DFT results

[a fit to the RPA's screening (on r2SCAN's bands)] monoclinic Ca2CN (C2/m): screening parameter = 1.29 Å⁻¹
[a fit to the RPA's screening (on r2SCAN's bands)] monoclinic Mg2PN3 (Cc): screening parameter = 1.39 Å⁻¹
[a fit to the RPA's screening (on r2SCAN's bands)] cubic MgCaRb2I6 (Fm-3m): screening parameter = 1.13 Å⁻¹
[a fit to the RPA's screening (on r2SCAN's bands)] triclinic Ga4SeS5 (P1): screening parameter = 1.25 Å⁻¹
[a fit to the RPA's screening (on r2SCAN's bands)] elpasolite (AlNaK2F6): screening parameter = 1.51 Å⁻¹
[a fit to the RPA's screening (on r2SCAN's bands)] Ruddlesden-Popper HfSr2O4 (I4/mmm): screening parameter = 1.40 Å⁻¹
[a fit to the RPA's screening (on r2SCAN's bands)] orthorhombic PbBrCl (Pnma): screening parameter = 1.23 Å⁻¹
[a fit to the RPA's screening (on r2SCAN's bands)] orthorhombic BiLuO3 (Pnma): screening parameter = 1.38 Å⁻¹
[a fit to the RPA's screening (on r2SCAN's bands)] Lu4Hf3O12 (P-1): screening parameter = 1.46 Å⁻¹
[a fit to the RPA's screening (on r2SCAN's bands)] orthorhombic PbK2O3 (Cmc21): screening parameter = 1.28 Å⁻¹
[a fit to the RPA's screening (on r2SCAN's bands)] barite (BaSO4): screening parameter = 1.42 Å⁻¹